First-principles data

- the coincidence interface of B20 CoSi(001) with Ti(0001), matched at 6:15 surface cells, rotated by 0°, Ti strained by 3.4% and -0.5%: DFT (PBEsol) (remark: not checked against measurements; an idealized interface; the partner is strained, as a thick film wouldn't be; the partner has distorted; the interface was relaxed in a higher electronic state; its electronic or magnetic state is unsure) work of separation for cleavage within the CoSi, with its interfacial layer left attached 3.96 J/m²